When CsInVCl6(11-20) in P312, no. 149 (9.8 Å film) is calculated with DFT-r2SCAN (remark: not the ground state; doubtful: the cell's symmetry or starting geometry may have kept it from a lower structure), the magnetization M is 0.26 μB per atom.
When a free-standing 2D crystal of VSCl in C2/m, no. 12 (1 layer) is calculated with HSE06+D3(BJ), the magnetization M is 0.67 μB per atom.
We ran DFT-PBEsol on Co3PtPd2(100) in C2/m, no. 12 (21.9 Å film) and found that its magnetization M is 1.09 μB per atom.
We ran r2SCAN+rVV10 on the (010) surface of Mn2B in Fddd (5.3 Å film) (remark: doubtful: the run may have ended in a false, metastable or unconverged electronic or spin state) and found that its magnetization M is 1.65 μB per atom.
We ran r2SCAN+rVV10 on MnCuGa in P-62m and found that its magnetization M is 1.22 μB per atom.
When CrRh3 in Pm-3m, no. 221 is calculated with DFT-r2SCAN, the magnetization M is 0.42 μB per atom.
We ran DFT-r2SCAN on Fe2Pd8Au(001) in C2/m, no. 12 (11.8 Å film) and found that its magnetization M is 0.86 μB per atom.
When a thin film exposing the (0001) face of Nb4W3 (about 13 Å thick ({111} on the underlying cubic axes), with V for the outermost W) is calculated with vdW-DF-cx, the magnetization M is 0.14 μB per atom.
When KOsOBr4 in C2/m, no. 12 is calculated with r2SCAN+D3(BJ), the magnetization M is 0.14 μB per atom.
When Li3CuAgO4 in Cm, no. 8 is calculated with DFT-PBEsol, the magnetization M is 0.06 μB per atom.
When Fe3Pt4In in Pmmm, no. 47 is calculated with OFR2, the magnetization M is 1.27 μB per atom.
When Fe2Ni5(100) in C2/c, no. 15 (10.9 Å film) is calculated with HSE12s, the magnetization M is 1.60 μB per atom.
We ran HSE03 on RuCoNi in I4mm, no. 107 (remark: doubtful) and found that its magnetization M is 1.46 μB per atom.
When a thin film exposing the (010) face of Fe5Ni (about 15 Å thick ({110} on the underlying cubic axes), with Mn for the outermost Fe) is calculated with DFT-HSE06 (remark: doubtful: the result may owe much to the strain of another method's geometry), the magnetization M is 2.64 μB per atom.
When MnCo3Ga2(010) in Cmmm, no. 65 (5.9 Å film) is calculated with DFT-r2SCAN, the magnetization M is 1.07 μB per atom.
We ran DFT-PBEsol on V3Cr3Pd2 in R32 and found that its magnetization M is 0.24 μB per atom.
When a free-standing 2D crystal of β-H2CoO2 (2 layers) is calculated with rMGGAC, the magnetization M is 0.60 μB per atom.
When CoPt4Pd(110) in P4/mmm, no. 123 (3.8 Å film) is calculated with DFT-r2SCAN, the magnetization M is 0.71 μB per atom.
We ran DFT-PBEsol on a thin film exposing the (100) face of Co2Ge (about 7 Å thick, with Ni for the outermost Co) and found that its magnetization M is 0.43 μB per atom.
We ran DFT-r2SCAN on MnAuO3(100) in P21/m, no. 11 (17.8 Å film) (remark: not the ground state) and found that its magnetization M is 0.70 μB per atom.
We ran DFT-HSE06 on the (100) surface of H2V2O5 in C2/m (17.9 Å film) and found that its magnetization M is 0.22 μB per atom.
When the (110) surface of Ti4IrCo in P4/mmm (8.5 Å film) is calculated with DFT-PBEsol, the magnetization M is 0.00 μB per atom.
We ran DFT-r2SCAN on CoPt3Ni2(100) in C2/m, no. 12 (19.4 Å film) and found that its magnetization M is 0.83 μB per atom.
When NaFeP(101) in P4/nmm, no. 129 (9.8 Å film) is calculated with WC (remark: doubtful: the result may owe much to the strain of another method's geometry), the magnetization M is 0.49 μB per atom.
We ran BEEF-vdW on a thin film exposing the (11-20) face of Co3Cu (about 7 Å thick ({110} on the underlying cubic axes)) and found that its magnetization M is 1.24 μB per atom.
When Ba3Pd2PtMn3Ga3 in Cm is calculated with DFT-PBEsol, the magnetization M is 0.80 μB per atom.
We ran vdW-DF-cx on Ti2WCr3 in P4/mmm, no. 123 and found that its magnetization M is 0.24 μB per atom.
When ScCoFeGe2(100) in I-4m2, no. 119 (3.9 Å film) is calculated with DFT (LDA), the magnetization M is 0.38 μB per atom.
When La2FeAlO6(100) in I4/m, no. 87 (10.8 Å film) is calculated with HISS (remark: not the ground state), the magnetization M is 0.50 μB per atom.
When Mn2Pd3(001) in I4/mmm, no. 139 (15.5 Å film) is calculated with PBEsol+SOC (remark: not the ground state), the magnetization M is 1.81 μB per atom.
We ran HISS on TiMoVO6(100) in P42nm, no. 102 (7.0 Å film) and found that its magnetization M is 0.26 μB per atom.
When NpB12(001) in Fm-3m, no. 225 (11.1 Å film) is calculated with DFT-PBEsol (remark: doubtful), the magnetization M is 0.27 μB per atom.